Calculated properties

Calculations on Ti3Cu4Si2 in P-62m, no. 189 with DFT (PBEsol) yield a calculated electronic band gap of 0.0 eV.